RPBE//r2SCAN+rVV10 gives the removal of one surface atom as NH3(g) on surface formed by adsorbing HBr on bare AlN(101̄0) at an areal density of 9.7 nm⁻² (0.93 nm² slab cell) (remark: not checked against measurements; a rebuilt layer, which a real surface needn't reach; an upper bound) a removal energy (at the easiest site found, with any ligands taken from the surface) of 2.35 eV.
r2SCAN meta-GGA gives an ordered alloy formed by replacing 1 out of every 8 P atoms with Si in InP (space group F4̄3m, #216) (neutral In₈P₇Si supercell, space group F4̄3m, (111)[112̄] shear, all other stress components relaxed) a distance between the In-P neighbours that the load stretches most (at 0% shear strain) of 2.563 Å, a distance between the In-P neighbours that the load stretches most (at 1.4% shear strain) of 2.565 Å, a distance between the In-P neighbours that the load stretches most (at 3.5% shear strain) of 2.568 Å, a distance between the In-P neighbours that the load stretches most (at 7% shear strain) of 2.574 Å, a distance between the In-P neighbours that the load stretches most (at 10.5% shear strain) of 2.581 Å and a distance between the In-P neighbours that the load stretches most (at 14% shear strain) of 2.587 Å.
rev-vdW-DF2 predicts that the reaction Ti(CH3)Cl3* → TiCl3* + CH3* on Si-terminated C54-TiSi2(111) precovered with 8.8 CH3 per nm² (slab cell with a surface area of 1.36 nm²) (remark: this method missed its lab check on clean surfaces' barriers; the surface itself rearranges; the layer rearranges into a higher form than its reference, and a lower one may exist; may include a further rebuilding of the surface; only an estimate, as no saddle converged; it binds differently on the clean surface) has an energy of the transition state less that on the clean surface, both relative to the gas of 2.87 eV.
HSE06 hybrid DFT predicts that Al at the Zn position (Al(Zn)) in ordered Mg₀.₅Zn₀.₅Se (space group P4̄m2, #115) (ordered alloy, elemental reference states for all atomic chemical potentials) (remark: not checked against measurements) has a formation energy with Fermi level in mid gap of -0.46 eV, a most stable charge with Fermi level in mid gap of 1 e and a formation energy with Fermi level at valence band top (charge +1) of -1.94 eV.
HISS predicts that C_O defect near the interface between amorphous HfO₂ and the amorphous InGaZnO₄ beneath it (z = 1.0 Å into amorphous InGaZnO₄, with z = 0 at interface 2) (remark: one site in one model; the glass itself may hold the carrier; includes a wider rearrangement of the stack; the same calculation in HSE06 missed its lab check) has a transition level above valence band of amorphous InGaZnO4 (+6/+4) of 3.42 eV.
r2SCAN meta-GGA gives Mn at the vanadium position (Mn(V)) in VN (space group P6̄m2, #187) (rich limits from the elemental reference phases or the onset of spontaneous vacancy formation, neglecting secondary compound phases) (remark: not checked against measurements) a solution energy (V-rich, Mn from bulk Mn) of 2.32 eV and a solution energy (N-rich, Mn from bulk Mn) of -0.39 eV.
ωB97M-V/SMD//B3LYP-D4 with 12 explicit outer waters predicts that C₃H₆NO₂⁻ binding to [In(H₂O)₆]³⁺ in water (giving [In(C₃H₇NO₂)(OH)(H₂O)₄]²⁺ + H₂O) (ligand, in any protonation state: L-alaninate) (remark: this method missed its lab check; the method's mean absolute error on like measurements is 2.5 log units; a structure keeps a stray imaginary mode) has a log10 of the binding constant at 25 °C of 9.3 and a standard Gibbs energy of reaction at 25 °C of -52.9 kJ/mol.
DD-PBE0 on HSE06 geometries gives the F-Li pair (Fᵢ–Li(Zn)) in InGaZnO₄ (space group P2/m, #10) (Ga and Zn ordered in rows, charge -1, spin 1/2, about C1 symmetry, nucleus: In with 6 O at 2.14 to 2.23 Å, 5.04 Å from the atom with the most spin) (remark: the sign means little, as η is near 1) a quadrupole coupling eQVzz/h of ¹¹⁵In of -155 MHz.
HSE06 on r2SCAN geometries predicts that an In atom (bonded to 5 O; to 6 O without the defect; 2.54 Å from the defect) at an O vacancy holding one H (charge +1; as H on metal; the missing O was bonded to 1 In and 3 Ga; nearest metals Ga at 1.9 Å, Ga at 2.1 Å, Ga at 2.5 Å, In at 2.5 Å and Ga at 3.2 Å) in amorphous oxide with a metal composition of In:Ga:Zn = 1:4:1 (remark: such values missed their lab check, which had only other elements; a learned potential made the glass) has a quadrupole coupling C_Q of ¹¹⁵In of 227 MHz.
r2SCAN ΔSCF on r2SCAN+rVV10 geometries gives a C atom (in C2H6Ga; bonded to 3 H and Ga; one of 2 alike) of reacted GaMe3 (split into C2H6Ga (on Ge) and CH3 (on Ge)) on H–Ge(100)(2×1) with one Ge–H bond per dimer atom (0.78 nm⁻² coverage) (remark: not checked against measurements; other products may be lower) a core-level C 1s binding-energy shift (relative to C bonded to 3 H and Ga in gaseous GaMe3) of -0.98 eV, an initial-state part of the C 1s shift (relative to C bonded to 3 H and Ga in gaseous GaMe3) of 0.66 eV and a final-state (screening) part of the C 1s shift (relative to C bonded to 3 H and Ga in gaseous GaMe3) of -1.64 eV.
r2SCAN meta-GGA gives vacancy-mediated Ca diffusion in NiAl (space group Pm3̄m, #221) (begun from Ca on an Ni site and an Ni vacancy, lowest pair configuration with Ca relocated to an Al site) (remark: this method missed its lab check; may not be converged with the cell's size; an upper bound) an activation energy of diffusion at a fixed vacancy concentration of 2.63 eV.
HSE06 hybrid DFT predicts that the Ta-Mg pair (Ta(Hf)–Mg(Hf)) in monoclinic HfO₂ (space group P2₁/c, #14) (ground-state structure at each charge state q) (remark: the pair may not be bound; the supercell may bias an open shell's anisotropy; not checked against measurements) has a transition level above the valence band top at a hydrostatic volume change of -1.5% (-2/-3) of 5.721 eV, a transition level above the valence band top at a hydrostatic volume change of +1.5% (-2/-3) of 5.561 eV, a transition level above the valence band top at -2% biaxial strain in the (001) plane (-2/-3) of 5.798 eV, a transition level above the valence band top at +2% biaxial strain in the (001) plane (-2/-3) of 5.474 eV, a transition level above the valence band top at -1% strain under uniaxial stress along [100] (-2/-3) of 5.691 eV and a transition level above the valence band top at +1% strain under uniaxial stress along [100] (-2/-3) of 5.573 eV.
ωB97M-V//ωB97X-D3(BJ) predicts that the reactant complex of the gas-phase abstraction Al(CH3CH(CH3)O)(CH3)2 + F → Al(CH3CH(CH2)O)(CH3)2 + HF (S = 1/2) (remark: not checked against measurements) has an enthalpy at 298 K relative to the separated reactants of -340.6 kJ/mol.
HSE06 hybrid DFT gives In_Al defect near the interface between amorphous Al₂O₃ and the amorphous InGaZnO₄ beneath it (2.0 Å deep in the a-Al₂O₃ layer measured from interface 2, bonded to 4 O) (remark: one site in one model; shallow levels aren't counted) a stable charge across the gap of amorphous InGaZnO4 of 0.00 e.
DD-r2SCAN predicts that the F-S pair (Fᵢ–S(Si)) in diamond cubic Si (space group Fd3̄m, #227) (total magnetic moment 0 μB for q = +1 and 1 μB for q = 0) (remark: it has rearranged away from the named sites; such values missed their lab check) has a vertical emission energy if radiative (electron capture at charge +1) of 0.10 eV, a vertical photoionization energy (electron release from charge 0) of 0.14 eV, a vertical emission energy if radiative (hole capture at charge 0) of 1.01 eV and a vertical photoionization energy (hole release from charge +1) of 1.04 eV.
binary-encounter-Bethe (BEB) theory on G0W0 levels//ωB97X-D3(BJ) predicts that gaseous YBr2 (name: yttrium dibromide) (remark: not checked against measurements) has a total electron-impact ionization cross section at 50 eV of 14.1 Å², a total electron-impact ionization cross section at 70 eV of 14.0 Å², a total electron-impact ionization cross section at 100 eV of 12.9 Å², a total electron-impact ionization cross section at 200 eV of 9.53 Å², a total electron-impact ionization cross section at 500 eV of 5.30 Å² and a total electron-impact ionization cross section at 1000 eV of 3.14 Å².
HSE06 on r2SCAN geometries gives a Ga atom (neighbours O at 1.86, 1.91, 2.10 and 2.22 Å; H at 1.55 Å; nearest metal Ga at 2.90 Å; 1.55 Å from the defect) at an O vacancy holding two H (charge +2; as one H on metal and a hydroxyl; the missing O was bonded to 2 In and 1 Ga; nearest metals Ga at 1.9 Å, In at 2.7 Å, Ga at 3.0 Å, Ga at 3.2 Å and In at 3.4 Å) in amorphous ternary oxide containing indium and gallium in a mole ratio of 1 to 2 (remark: such values missed their lab check; a learned potential made the glass) a quadrupole coupling C_Q of ⁷¹Ga of -38.4 MHz and a field-gradient asymmetry η of 0.55.
ωB97M-V//ωB97X-D3(BJ) gives gaseous MoO(NH2)(iPr-amd) (name: amido(N,N'-diisopropylacetamidinato)oxomolybdenum) (remark: not checked against measurements) an adiabatic electron affinity of 0.13 eV.
rev-vdW-DF2//r2SCAN+rVV10 gives the reaction H(g) → H(surface) on H-covered Au(100) at a coverage of 5.9 H atoms/nm², starting from the clean surface (1.34 nm² slab cell) (remark: r2SCAN+rVV10 missed its lab check) a mean reaction energy (from zero up to this coverage) of -2.36 eV.
DD-PBE0 on HSE06 geometries predicts that the N-S pair (Nᵢ–S(C)) in 4H-SiC (4H polytype, charge 0, spin 1/2, on the hexagonal site of C, about C1 symmetry, nucleus: C with 4 Si at 1.84 to 1.90 Å, 1.88 Å from the atom with the most spin) (remark: this charge is never the stable one) has an isotropic ¹³C hyperfine coupling a of 60.0 MHz, an axial ¹³C hyperfine coupling b (A∥ = a + 2b) of 2.83 MHz and a net spin on the atom (in its Voronoi cell) of 0.041 electrons.
LC-ωPBE-D3(BJ)/SMD//B3LYP-D4 gives the cleavage by aqueous HCl of the Zr–N bond in a Zr(OH)₃-NH₂ cluster modeling the oxidized surface of zirconium nitride (explicit solvation by 3 extra waters, 1 molar etchant in preassociated form, bond from metal to entering group formed first) (remark: this method missed its lab check; includes the metal's uptake of water; the metal may hold too few waters) a Gibbs energy of the second transition state relative to the separated reactants (Zr-O forms and Zr-N breaks, 25 °C) of -86.8 kJ/mol.
r2SCAN+rVV10 gives a single hydrogen atom on the (0001) face of hafnium (remark: this method missed its lab check on barriers; the slab's magnetism may be an artefact) a hopping diffusion barrier in the easiest direction of 0.332 eV.
PBEsol ΔSCF on r2SCAN+rVV10 geometries predicts that an F atom (bonded to Mo; F-Mo 1.83 Å; one of 2 alike) of intact adsorbed MoF6 on hydroxylated (010) face of beta-Ga₂O₃ bearing 5.8 terminal and 5.8 bridging OH groups per square nanometer (0.73 nm⁻² coverage) (remark: not checked against measurements; at best metastable, as a reacted form is lower; a bond of the surface opens; less sure, as electrons probably drifted into a level that the hole pulls down) has a core-level F 1s binding-energy shift (relative to F bonded to Mo in gaseous MoF6) of -2.55 eV.
RPBE//rev-vdW-DF2 predicts that the reaction Ru(acac)2(CO)2* → Ru(CH3C(O)CHC(CH2)O)(acac)(CO)2* + H* on Al/Ru-terminated RuAl(110) (acac: acetylacetonate) (remark: this method puts whole depositions too far uphill) has a reaction energy (each species adsorbed separately) of -0.33 eV.